Simulation summary

compound	case	functional	result
gas-phase protolysis PtH(MeCp)(CH3)2 + H2 → PtH2(MeCp)(CH3) + CH4	-	ωB97X-D3(BJ)	reacting Pt-C bond length in reactant 1 2.06 angstrom; BO_Mayer(Pt–C) of the reacting bond in reactant 1 0.92; Pt partial charge in the first reactant (Hirshfeld scheme) 0.41 e; reacting H–H bond distance in reactant 2 0.76 angstrom; Mayer bond index of the reacting H–H bond of the second reactant 1.00
transition state of the gas-phase protolysis Pt(CH3)(NH2)(cod) + NH3 → Pt(NH2)2(cod) + CH4	singlet path; cod: 1,5-cyclooctadiene	ωB97X-D3(BJ)	r(Pt–C) for the bond being broken 2.55 angstrom; Mayer bond order (MBO) of the Pt–C bond being broken 0.44; r(H–N) for the bond being broken 1.26 angstrom; Mayer bond order (MBO) of the H–N bond being broken 0.44; d(Pt–N) of the forming bond 2.17 angstrom; Mayer bond order between the bond-forming Pt and N atoms 0.51
the gas-phase protolysis Pt(CH3)3Cp + N2H4 → Pt(NH2NH)(CH3)2Cp + CH4	-	ωB97X-D3(BJ)	reacting Pt-C bond length in reactant 1 2.05 angstrom; BO_Mayer(Pt–C) of the reacting bond in reactant 1 0.94; Pt partial charge in the first reactant (Hirshfeld scheme) 0.49 e; internuclear distance of the reacting H–N bond in the second reactant 1.02 angstrom; H-N Mayer BO (reacting bond, reactant 2) 0.99